Calculated properties

SnBaKRbI6 [R3, No. 146] | DFT-HSE06 | bulk modulus B_0 14 GPa
GaBP2 [R3m, No. 160] | MACE-MPA-0 (machine-learned potential) | bulk modulus B_0 95 GPa